DFT results

1. Mn2Co4AlGe (space group P4/nmm), superlattice with 2/2 periodicity: MGGAC theoretical band gap 0.00 eV